N replacing O, with added F, close to the interface of the a-SiO₂/a-InGaZnO₄ heterostructure, model no. 2, distance from interface 1 into the amorphous InGaZnO₄: 6.4 Å by HSE (remark: one site in one model; includes a wider rearrangement of the stack; an unsure charge correction; a nearby site is lower; a lower state of another sort isn't counted; not checked against measurements) → binding energy (positive if bound) relative to interstitial F 7.0 Å into the amorphous InGaZnO4 (Fermi level at the VBM of amorphous InGaZnO4) -1.43 eV